| Crystal | Symmetry | Functional | Result |
|---|---|---|---|
| C1 N3 Ti6 | P2_1/m, monoclinic | DFT-r2SCAN | product of resistivity and electron mean free path along the least favourable axis 33.8 ×10⁻¹⁶ Ω m² |
| Co2 Ga4 Ni1 Y1 | R-3m, rhombohedral | DFT-r2SCAN | product of resistivity and electron mean free path along the least favourable axis 50.9 ×10⁻¹⁶ Ω m² |
| Ge3 Ru2 Tb3 | Cmcm, orthorhombic | DFT-r2SCAN | product of resistivity and electron mean free path along the least favourable axis 45.7 ×10⁻¹⁶ Ω m² |
| Cu1 La1 Mn1 P2 | I-4m2, tetragonal | DFT-r2SCAN | product of resistivity and electron mean free path along the least favourable axis 55.0 ×10⁻¹⁶ Ω m² |
| C1 Mn1 Pd1 Y2 | P4/mmm, tetragonal | DFT-r2SCAN | product of resistivity and electron mean free path along the least favourable axis 26.1 ×10⁻¹⁶ Ω m² |
| Al2 La1 Pt2 | I4/mmm, tetragonal | DFT-r2SCAN | product of resistivity and electron mean free path along the least favourable axis 21.0 ×10⁻¹⁶ Ω m² |
| Al2 Pd5 Y2 Zr1 | P4/mbm, tetragonal | DFT-r2SCAN | product of resistivity and electron mean free path along the least favourable axis 22.8 ×10⁻¹⁶ Ω m² |
| Hf1 In1 S2 | P3m1, trigonal | r²SCAN+rVV10 | product of resistivity and electron mean free path along the least favourable axis 94.6 ×10⁻¹⁶ Ω m² |
| Ti4Cr2C3P3 | C2/c | DFT-r2SCAN | product of resistivity and electron mean free path along the least favourable axis 49.6 ×10⁻¹⁶ Ω m² |
| Dy3 Ga2 Mn3 Si1 | P-62m, hexagonal | DFT-r2SCAN | product of resistivity and electron mean free path along the least favourable axis 117 ×10⁻¹⁶ Ω m² |
| Cu2 Ni1 Zn9 | P-1, triclinic | DFT-r2SCAN | product of resistivity and electron mean free path along the least favourable axis 9.60 ×10⁻¹⁶ Ω m² |
| ScIrSn2 | Cmcm | DFT-r2SCAN | product of resistivity and electron mean free path along the least favourable axis 31.2 ×10⁻¹⁶ Ω m² |
| Cu5 Ga1 Pd6 | Cmmm, orthorhombic | DFT-r2SCAN | product of resistivity and electron mean free path along the least favourable axis 15.0 ×10⁻¹⁶ Ω m² |
| HfCo8Zn3 | P3m1 | DFT-r2SCAN | product of resistivity and electron mean free path along the least favourable axis 12.8 ×10⁻¹⁶ Ω m²; spin polarisation of the current 37 % |
| Ag1 Ga3 Sr2 | Pmm2, orthorhombic | DFT-r2SCAN | product of resistivity and electron mean free path along the least favourable axis 54.4 ×10⁻¹⁶ Ω m² |
| Ag1 Ga3 Pt4 Y2 | P-4m2, tetragonal | DFT-r2SCAN | product of resistivity and electron mean free path along the least favourable axis 20.1 ×10⁻¹⁶ Ω m² |
| Al1 Ru3 Zr2 | P4/mmm, tetragonal | DFT-r2SCAN | product of resistivity and electron mean free path along the least favourable axis 16.0 ×10⁻¹⁶ Ω m² |
| Al3 Sb3 Zr10 | P-62m, hexagonal | DFT-r2SCAN | product of resistivity and electron mean free path along the least favourable axis 35.3 ×10⁻¹⁶ Ω m² |
| Cr1 Mn2 V8 | C2/m, monoclinic | DFT-r2SCAN | product of resistivity and electron mean free path along the least favourable axis 14.8 ×10⁻¹⁶ Ω m² |
| Ge8 La3 Pd3 | C2/m, monoclinic | DFT-r2SCAN | product of resistivity and electron mean free path along the least favourable axis 37.6 ×10⁻¹⁶ Ω m² |
| Ca1 La2 Mg9 | R-3m, rhombohedral | DFT-r2SCAN | product of resistivity and electron mean free path along the least favourable axis 22.0 ×10⁻¹⁶ Ω m² |
| WMo14Al | P4/mmm | DFT-r2SCAN | product of resistivity and electron mean free path along the least favourable axis 14.1 ×10⁻¹⁶ Ω m² |
| Sn6AsTe3Se2 | C2/m | r²SCAN+rVV10 | product of resistivity and electron mean free path along the least favourable axis 29.7 ×10⁻¹⁶ Ω m² |
| Al2 Ru3 Sn1 | P4/mmm, tetragonal | DFT-r2SCAN | product of resistivity and electron mean free path along the least favourable axis 9.37 ×10⁻¹⁶ Ω m² |
| As2 Rb3 Tl3 | Cmcm, orthorhombic | r²SCAN+rVV10 | product of resistivity and electron mean free path along the least favourable axis 185 ×10⁻¹⁶ Ω m² |
| Li1 Pt2 Yb2 | Immm, orthorhombic | DFT-r2SCAN | product of resistivity and electron mean free path along the least favourable axis 20.5 ×10⁻¹⁶ Ω m² |
| Pd12 Sn3 Te1 | P4/mmm, tetragonal | DFT-r2SCAN | product of resistivity and electron mean free path along the least favourable axis 43.6 ×10⁻¹⁶ Ω m² |
| Al2 Ni1 Tb1 | Cmcm, orthorhombic | DFT-r2SCAN | product of resistivity and electron mean free path along the least favourable axis 25.6 ×10⁻¹⁶ Ω m² |
| Ag2 Al3 Y2 | Cmcm, orthorhombic | DFT-r2SCAN | product of resistivity and electron mean free path along the least favourable axis 24.2 ×10⁻¹⁶ Ω m² |
| Hf3Zn5 | Cmcm | DFT-r2SCAN | product of resistivity and electron mean free path along the least favourable axis 18.6 ×10⁻¹⁶ Ω m² |
| B3 V1 | R-3m, rhombohedral | DFT-r2SCAN | product of resistivity and electron mean free path along the least favourable axis 36.3 ×10⁻¹⁶ Ω m² |
| Ru6CuP4 | P-6m2 | DFT-r2SCAN | product of resistivity and electron mean free path along the least favourable axis 37.5 ×10⁻¹⁶ Ω m² |